Simulation summary

Compound, Symmetry, Case, Functional, Remark, Result
Fe3Ga, -, "(110) slab, about 8 Å thick, with Ru for the outermost Fe", DFT (PBEsol), -, nearest-neighbor distance averaged over all atoms 2.490 Å; thickness excluding van der Waals radii 7.349 Å; substituent–host nearest-neighbor distance in the film 2.500 Å
ZrTiSi2, Pmc21, "(010) surface, 10.3 Å film", DFT (PBEsol), -, nearest-neighbor distance averaged over all atoms 2.505 Å; film thickness (nucleus to nucleus) 9.242 Å; closest atom–atom distance 2.371 Å
CoNi2Si6 (10-10) surface, P-3m1, 13.1 Å film, DFT (PBEsol), -, nearest-neighbor distance averaged over all atoms 2.276 Å; film thickness (nucleus to nucleus) 11.92 Å; closest atom–atom distance 2.220 Å
Mg2ZnO3, Immm, "(001) surface, 9.1 Å film", DFT (PBE), -, nearest-neighbor distance averaged over all atoms 2.049 Å; film thickness (nucleus to nucleus) 7.572 Å; closest atom–atom distance 2.007 Å
SbBN2 (11-20) surface, R3m, 7.2 Å film, DFT (PBEsol), "doubtful: the cells may differ in a second way, such as a distortion that only some of them made, so their differences needn't come from the stated change", nearest-neighbor distance averaged over all atoms 1.680 Å; film thickness (nucleus to nucleus) 7.412 Å; closest atom–atom distance 1.456 Å
MoGe, P6/mmm, "(10-10) surface, 15.6 Å film", DFT (PBE), -, nearest-neighbor distance averaged over all atoms 2.629 Å; film thickness (nucleus to nucleus) 14.04 Å; closest atom–atom distance 2.538 Å
tetrapalladium sulfide (100) surface, P-421c, 7.7 Å film, DFT (PBEsol), -, nearest-neighbor distance averaged over all atoms 2.268 Å; film thickness (nucleus to nucleus) 6.654 Å; closest atom–atom distance 2.222 Å
HfPtS4, P2/m, "freestanding sheet, 3 layers", PBE+D3(BJ), "doubtful: the cells may differ in a second way, such as a distortion that only some of them made, so their differences needn't come from the stated change", nearest-neighbor distance averaged over all atoms 2.436 Å; thickness excluding van der Waals radii 14.27 Å; average spacing between neighboring layers 5.605 Å
ordered SnS0.5Se0.5 (11-20) surface, R-3m, 8.3 Å film, DFT (PBEsol), -, nearest-neighbor distance averaged over all atoms 2.668 Å; film thickness (nucleus to nucleus) 6.345 Å; closest atom–atom distance 2.632 Å
ordered Ga0.5Al0.5 (10-10) surface, R-3m, 5.0 Å film, DFT (PBEsol), -, nearest-neighbor distance averaged over all atoms 2.623 Å; film thickness (nucleus to nucleus) 2.817 Å; closest atom–atom distance 2.565 Å
CSi3, P3m1, "(11-20) surface, 5.1 Å film", DFT (PBE), -, nearest-neighbor distance averaged over all atoms 1.979 Å; film thickness (nucleus to nucleus) 4.379 Å; closest atom–atom distance 1.804 Å
ordered Sn0.5Ge0.5Te (010) surface, Cm, 8.6 Å film, DFT (PBEsol), -, nearest-neighbor distance averaged over all atoms 2.821 Å; film thickness (nucleus to nucleus) 6.650 Å; closest atom–atom distance 2.765 Å
CdNi3O4, -, sheet, DFT (PBE), -, nearest-neighbor distance averaged over all atoms 1.919 Å; thickness excluding van der Waals radii 0.000 Å; lattice parameter along the a axis 5.654 Å; mean separation ⟨d⟩ between nickel and its 4 closest neighbors 1.949 Å; mean separation ⟨d⟩ between cadmium and its 4 closest neighbors 2.162 Å
ordered ScTa0.5Nb0.5O4 (001) surface, Immm, 6.8 Å film, DFT (r2SCAN), -, nearest-neighbor distance averaged over all atoms 1.965 Å; film thickness (nucleus to nucleus) 6.195 Å; closest atom–atom distance 1.887 Å
ordered In0.5Ga0.5P0.5Sb0.5 (11-20) surface, P3m1, 8.4 Å film, DFT (PBEsol), -, nearest-neighbor distance averaged over all atoms 2.488 Å; film thickness (nucleus to nucleus) 7.609 Å; closest atom–atom distance 2.344 Å
orthorhombic nickel germanide (010) surface, -, 7.0 Å film, DFT (PBE), -, nearest-neighbor distance averaged over all atoms 2.348 Å; film thickness (nucleus to nucleus) 5.270 Å; closest atom–atom distance 2.335 Å
ZnGe2SiTe2, R3m, "freestanding sheet, 2 layers", PBE+D3(BJ), -, nearest-neighbor distance averaged over all atoms 2.501 Å; thickness excluding van der Waals radii 18.92 Å; average spacing between neighboring layers 10.96 Å
B3P2Sb, P3m1, "(11-20) surface, 6.8 Å film", DFT (PBE), -, nearest-neighbor distance averaged over all atoms 1.977 Å; film thickness (nucleus to nucleus) 6.181 Å; closest atom–atom distance 1.898 Å
ordered BiSbSe1.5S1.5, Cm, "freestanding sheet, 1 layer", PBE+D3(BJ), -, nearest-neighbor distance averaged over all atoms 2.793 Å; thickness excluding van der Waals radii 6.824 Å; lattice parameter along the a axis 3.999 Å; length of lattice vector b 6.926 Å
AuBiAsCl, R3m, "freestanding sheet, 1 layer", PBE+D3(BJ), -, nearest-neighbor distance averaged over all atoms 2.748 Å; thickness excluding van der Waals radii 5.067 Å; lattice parameter along the a axis 3.894 Å
TiPtSe2Te2, Cm, "freestanding sheet, 1 layer", r2SCAN+D3(BJ), -, nearest-neighbor distance averaged over all atoms 2.544 Å; thickness excluding van der Waals radii 3.334 Å; lattice parameter along the a axis 3.731 Å; length of lattice vector b 6.250 Å
iron selenide (10-10) surface, P63mc, 10.1 Å film, DFT (PBE), not the ground state, nearest-neighbor distance averaged over all atoms 2.347 Å; film thickness (nucleus to nucleus) 7.510 Å; closest atom–atom distance 2.291 Å
MnCu, R-3m, "(10-10) surface, 3.5 Å film", DFT (PBEsol), doubtful, nearest-neighbor distance averaged over all atoms 2.329 Å; film thickness (nucleus to nucleus) 2.443 Å; closest atom–atom distance 2.170 Å
CoNiRu (010) surface, Imm2, 7.1 Å film, DFT (PBEsol), -, nearest-neighbor distance averaged over all atoms 2.422 Å; film thickness (nucleus to nucleus) 5.231 Å; closest atom–atom distance 2.376 Å
ordered InSe0.5S0.5, R3m, "freestanding sheet, 3 layers", PBE+D3(BJ), -, nearest-neighbor distance averaged over all atoms 2.598 Å; thickness excluding van der Waals radii 21.62 Å; average spacing between neighboring layers 8.172 Å
NiAgCu2 (010) surface, P21/m, 4.0 Å film, DFT (PBEsol), -, nearest-neighbor distance averaged over all atoms 2.436 Å; film thickness (nucleus to nucleus) 2.933 Å; closest atom–atom distance 2.239 Å
iron(II) oxide (101) surface, P42/mmc, 7.4 Å film, DFT (PBE), not the ground state, nearest-neighbor distance averaged over all atoms 1.885 Å; film thickness (nucleus to nucleus) 6.596 Å; closest atom–atom distance 1.869 Å
Li2AgGe (110) surface, Fm-3m, 6.6 Å film, DFT (PBEsol), -, nearest-neighbor distance averaged over all atoms 2.602 Å; film thickness (nucleus to nucleus) 4.769 Å; closest atom–atom distance 2.521 Å
ordered HfSnTe1.5S0.5Se2, -, freestanding sheet, DFT (PBE), -, nearest-neighbor distance averaged over all atoms 2.712 Å; thickness excluding van der Waals radii 3.423 Å; lattice parameter along the a axis 7.620 Å; length of lattice vector b 13.93 Å; mean separation ⟨d⟩ between sulfur and its 3 closest neighbors 2.602 Å; mean separation ⟨d⟩ between tellurium and its 3 closest neighbors 2.958 Å
wurtzite indium antimonide (10-10) surface, -, 3.9 Å film, DFT (LDA), -, nearest-neighbor distance averaged over all atoms 2.773 Å; film thickness (nucleus to nucleus) 2.188 Å; closest atom–atom distance 2.773 Å
WMn (010) surface, Cmmm, 12.8 Å film, DFT (PBEsol), -, nearest-neighbor distance averaged over all atoms 2.547 Å; film thickness (nucleus to nucleus) 10.71 Å; closest atom–atom distance 2.537 Å
CoNiB2 (010) surface, Amm2, 8.6 Å film, DFT (PBEsol), -, nearest-neighbor distance averaged over all atoms 1.914 Å; film thickness (nucleus to nucleus) 7.098 Å; closest atom–atom distance 1.746 Å